DFT results

O8W3 [#65] (under biaxial strain of +0.75% in the (001) plane) was studied in AM05, where its density of states within about 0.4 eV of the Fermi level equals 0.319 states/eV per atom, its energy relative to the unstrained cell equals 3.051 meV/atom and its mean in-plane stress, positive in tension equals 5.305 GPa. Within LDA, Hf5N6Nb [#164] (under biaxial strain of +1% in the (0001) plane) is found to have a density of states within about 0.4 eV of the Fermi level of 0.307 states/eV per atom, an energy relative to the unstrained cell of 3.523 meV/atom and a mean in-plane stress, positive in tension of 4.838 GPa. Within r2SCAN, CN5V5Zr [#156] (under biaxial strain of -1% in the (0001) plane) is found to have a density of states within about 0.4 eV of the Fermi level of 0.394 states/eV per atom, an energy relative to the unstrained cell of 4.162 meV/atom and a mean in-plane stress, positive in tension of -7.100 GPa. Within PBE, AgCu2HgLa4Sb8 [#121] (-1% [001] uniaxial strain) (remark: doubtful) is found to have a density of states within about 0.4 eV of the Fermi level of 0.218 states/eV per atom and an energy relative to the unstrained cell of 0.509 meV/atom. Within PBEsol, HfNbO8Si2 [#3] (-2.4% [100] uniaxial strain) (remark: doubtful: the average over energy may be far from the value at the Fermi level itself, and can even change the other way) is found to have a density of states within about 0.4 eV of the Fermi level of 0.306 states/eV per atom. ordered PdTe0.5Se1.5 [#4] (under biaxial strain of -0.75% in the (010) plane) was studied in PBEsol, where its density of states within about 0.4 eV of the Fermi level equals 0.562 states/eV per atom, its energy relative to the unstrained cell equals 0.713 meV/atom and its mean in-plane stress, positive in tension equals -0.785 GPa. Mo3ReS4Se4 [Pm] (+2.4% biaxial strain in the (001) plane, other dimensions held) was studied in PBE+D3(BJ), where its density of states within about 0.4 eV of the Fermi level equals 0.268 states/eV per atom, its energy relative to the unstrained cell equals 12.73 meV/atom and its mean in-plane stress, positive in tension equals 4.403 GPa. HfNbSi8Ti2 [#38] (under biaxial strain of +3% in the (001) plane) was studied in LDA, where its density of states within about 0.4 eV of the Fermi level equals 0.363 states/eV per atom. Within rVV10, Ga2IN [#156] is found to have a density of states within about 0.4 eV of the Fermi level of 0.313 states/eV per atom. Within PBE, In2NSb [#156] (remark: doubtful) is found to have a density of states within about 0.4 eV of the Fermi level of 0.299 states/eV per atom. ordered W0.375Mo0.625N [#156] was studied in PBEsol, where its density of states within about 0.4 eV of the Fermi level equals 0.374 states/eV per atom. Within PBE, ordered Ge0.75Si1.25C [#6] (under biaxial strain of -0.8% in the (100) plane) is found to have a density of states within about 0.4 eV of the Fermi level of 0.180 states/eV per atom and a mean in-plane stress, positive in tension of -1.466 GPa. O4RuTi [#113] (under biaxial strain of +0.5% in the (100) plane) was studied in TPSS, where its density of states within about 0.4 eV of the Fermi level equals 0.505 states/eV per atom. ordered WSe0.75Te1.25 [#6] was studied in LDA, where its density of states within about 0.4 eV of the Fermi level equals 0.269 states/eV per atom. Within PBEsol, Ga2HfMo2Sc [#38] (+3% [010] uniaxial strain, lateral dimensions fixed) (remark: doubtful: the average over energy may be far from the value at the Fermi level itself, and can even change the other way) is found to have a density of states within about 0.4 eV of the Fermi level of 0.737 states/eV per atom. Cl6MnPb [#51] (in the PbTiCl6 lattice) was studied in r2SCAN (remark: doubtful), where its density of states within about 0.4 eV of the Fermi level equals 0.564 states/eV per atom and its spin polarisation near the Fermi level equals 53.46 %. Within PBE+D3(BJ), Mo3S8Ta [#44] (+1% [010] uniaxial strain, lateral dimensions fixed) is found to have a density of states within about 0.4 eV of the Fermi level of 0.231 states/eV per atom, an energy relative to the unstrained cell of 0.224 meV/atom and a uniaxial stress, positive in tension of 0.650 GPa. Within AM05, ZrTi7N8 [P2/m] (+3.6% uniaxial strain along [001], other dimensions held) is found to have a density of states within about 0.4 eV of the Fermi level of 0.410 states/eV per atom. O8TiV3 [#10] (under biaxial strain of +0.5% in the (001) plane) was studied in LDA, where its density of states within about 0.4 eV of the Fermi level equals 0.503 states/eV per atom, its spin polarisation near the Fermi level equals 79.96 % and its largest spin moment on one atom equals 1.309 μB. Within PBEsol, Ag5In3O4 [#12] (external pressure of 5 GPa) is found to have a density of states within about 0.4 eV of the Fermi level of 0.260 states/eV per atom. Within PBEsol, C5Ti3W3 [#8] (under biaxial strain of +2.4% in the (001) plane) is found to have a density of states within about 0.4 eV of the Fermi level of 0.374 states/eV per atom, an energy relative to the unstrained cell of 19.31 meV/atom and a mean in-plane stress, positive in tension of 11.45 GPa. Pt2Pd2GeSi3 [Pm] (-3% uniaxial strain along [001]) was studied in r2SCAN, where its density of states within about 0.4 eV of the Fermi level equals 0.231 states/eV per atom, its energy relative to the unstrained cell equals 7.736 meV/atom and its uniaxial stress, positive in tension equals -5.161 GPa. Within PBE+D3(BJ), S5Se3SnW3 [#156] (-1.5% [11-20] uniaxial strain) is found to have a density of states within about 0.4 eV of the Fermi level of 0.175 states/eV per atom, an energy relative to the unstrained cell of 2.301 meV/atom and a uniaxial stress, positive in tension of -2.493 GPa. Within r2SCAN, CoIrRu2 [#156] (under biaxial strain of -1% in the (0001) plane) is found to have a density of states within about 0.4 eV of the Fermi level of 0.890 states/eV per atom, a spin polarisation near the Fermi level of -12.66 % and a largest spin moment on one atom of 2.086 μB. Al3As2Ga3N4 [#25] (-1% [010] uniaxial strain) was studied in PBEsol, where its density of states within about 0.4 eV of the Fermi level equals 0.151 states/eV per atom, its energy relative to the unstrained cell equals 0.453 meV/atom and its uniaxial stress, positive in tension equals -1.008 GPa. TiAl3C3 [P63/mmc] was studied in r2SCAN, where its density of states within about 0.4 eV of the Fermi level equals 0.218 states/eV per atom. Within PBE, Hf3ScTi4Si8 [Pm] (+2.4% biaxial strain in the (001) plane) is found to have a density of states within about 0.4 eV of the Fermi level of 0.426 states/eV per atom. N3NbTa2 [#44] (+2.4% [001] uniaxial strain) was studied in PBEsol, where its density of states within about 0.4 eV of the Fermi level equals 0.085 states/eV per atom, its energy relative to the unstrained cell equals 10.37 meV/atom and its uniaxial stress, positive in tension equals 13.11 GPa. Within PBE, Fe2MoO8W [#3] (under biaxial strain of +0.8% in the (010) plane) is found to have a density of states within about 0.4 eV of the Fermi level of 0.478 states/eV per atom, a spin polarisation near the Fermi level of -99.50 %, a largest spin moment on one atom of 3.624 μB, an energy relative to the unstrained cell of 0.932 meV/atom and a mean in-plane stress, positive in tension of 1.841 GPa. Within PBE+D3(BJ), Mo3NbS3Se2Te3 [#6] (remark: doubtful) is found to have a density of states within about 0.4 eV of the Fermi level of 0.298 states/eV per atom. Within PBEsol, BaO3Ta [#194] is found to have a density of states within about 0.4 eV of the Fermi level of 0.221 states/eV per atom. Within LDA, HfTiSi2 [Pmc21] (+4.5% biaxial strain in the (001) plane, other dimensions held) is found to have a density of states within about 0.4 eV of the Fermi level of 0.393 states/eV per atom, an energy relative to the unstrained cell of 67.75 meV/atom and a mean in-plane stress, positive in tension of 14.31 GPa.